{"formula": "Ti₂Pd₃/diamond(111) contact", "xc": "DFT (r2SCAN)", "interfacial energy [J m⁻²]": 2.84}
{"formula": "Ag₃Sb/AlN(101̄0) contact", "xc": "DFT (r2SCAN)", "interfacial energy [J m⁻²]": 1.90}
{"formula": "VAu₂/AlGaAs₂(110) contact", "xc": "DFT (r2SCAN)", "interfacial energy [J m⁻²]": 0.86}
{"formula": "ScAg₄/InAlAs₂(110) contact", "xc": "DFT (r2SCAN)", "interfacial energy [J m⁻²]": 0.25}